Calculated properties

At the transition-state theory on HSE06-D3(BJ)//r²SCAN+rVV10 with a ωB97M-V cluster correction level, the etch step (*O)3SiH + HF(g) + HF(g) → (*O)2SiHF + *OH + HF(g) (HF breaking the Si-O back bond, with a second HF as the proton's relay) on α-cristobalite SiO2(101) with 4.9 Si-H per nm² (1.63 nm² surface cell) (remark: r2SCAN+rVV10 missed its lab check on barriers) shows a log10 of the rate constant of crossing the barrier in s⁻¹ (from the adsorbed state, 25 °C) of -3.4, a log10 of the rate constant of crossing the barrier in s⁻¹ (from the adsorbed state, 250 °C) of 2.8 and a log10 of the rate constant of crossing the barrier in s⁻¹ (from the adsorbed state, 600 °C) of 6.0. According to transition-state theory on HSE06-D3(BJ)//r²SCAN+rVV10 with a ωB97M-V cluster correction, the etch step (*Si)SiCl3 + *Ge-Cl → *Si-*Ge + SiCl4(g) (SiCl4 leaving, with a neighbour's Cl; once the site has reacted with 2 Cl2) on Si0.5Ge0.5(100)-(2×1), with one Cl on each dimer atom (1.22 nm² cell) (remark: r2SCAN+rVV10 missed its lab check on barriers; includes the strain of a crowded layer; one random arrangement of the alloy) has a log10 of the rate constant of crossing the barrier in s⁻¹ (25 °C) of 2.6, a log10 of the rate constant of crossing the barrier in s⁻¹ (250 °C) of 7.1 and a log10 of the rate constant of crossing the barrier in s⁻¹ (600 °C) of 9.5. According to transition-state theory on rev-vdW-DF2//r²SCAN+rVV10, the reaction SiCl2(g) + H* → SiHCl2* (insertion in a surface bond) at a surface Si atom on H-covered Si(110) (1.25 nm² cell) (remark: not checked against measurements) has a log10 of the rate constant of crossing the barrier in s⁻¹ (from the adsorbed state, 800 °C) of 9.0 and a log10 of the rate constant of crossing the barrier in s⁻¹ (from the adsorbed state, 1000 °C) of 9.5.